Calculated properties

Bi2MgTe4 (space group R-3m) / r²SCAN+rVV10 / me* 0.24 m_0
BiCl3 (space group Cmcm) / r²SCAN+D4 / me* 0.57 m_0
AgZnInSe₃ (space group #8) / r²SCAN+rVV10 / me* 0.09 m_0
InSnSbO6 (space group P312) / r²SCAN / me* 0.20 m_0